According to r2SCAN+SOC, CrAl2 in Pnma (spins ferromagnetic) has a net moment of 0.62 μB/atom.